DFT results

When RbTlHgS2 in P2/c, No. 13 is calculated with PET-OMAD-S (machine-learned potential), the polycrystalline shear modulus in the Voigt-Reuss-Hill approximation is 4.39 GPa, the modulus of elasticity (Hill average) is 11.47 GPa, the highest zone-center phonon frequency of the computed cell is 354.7 cm⁻¹, the Poisson's ratio (Hill) is 0.307, the longitudinal sound velocity vl (polycrystalline) is 1.675 km s⁻¹ and the polycrystalline transverse sound velocity is 0.884 km s⁻¹.
We ran PET-MAD-S 1.6 (machine-learned potential) on InGa5AlSb7 in R3m, No. 160 and found that its ΔEf is -0.23 eV/atom.
We ran LDA (VWN) on MgCdZn2O4 in Cmmm (+0.75% shear strain between [010] and [001]) and found that its calculated minimum direct energy gap is 0.895 eV.
When WOCl4 in I4 (-1% biaxial strain in the (001) plane) is calculated with HSE06, the calculated VBM–CBM gap is 2.56 eV.
When Sn3SSe3Te2 in P3m1, No. 156 (using the Zr3SSe3Te2 cell parameters) is calculated with rVV10, the density of states within about 0.2 eV of the Fermi energy is 0.407 states/eV per atom.
When CsKH2 in R3m, No. 160 is calculated with PBEsol+D4, the conduction-band effective mass is 0.43 mₑ.
We ran r2SCAN on Rb2MgCl4 in I4/mmm, No. 139 (remark: without LO-TO splitting) and found that its highest Γ-point phonon frequency is 277 cm⁻¹.
We ran r2SCAN+rVV10 on GeSn3S7Se in P3m1 and found that its directionally averaged hole effective mass (harmonic mean) is 0.507 mₑ.